DFT results

Task: estimate the r2SCAN+rVV10//rev-vdW-DF2 result for HCOOH* → HCO* + OH* on CO/Ir(111) (CO precoverage = 7.8 nm⁻²) (1.03 nm² of surface per periodic cell) (remark: not checked against measurements; the layer rearranges into a higher form than its reference, and a lower one may exist).
Answer: reaction energy with each species adsorbed separately 0.38 eV